Within SOGGA, VWCo₂Ge₂ (No. 31) (remark: doubtful: it includes the strain energy of another functional's geometry) is found to have an energy of mixing from VCoGe and WCoGe in the Pnma structure of -5.860 meV/atom.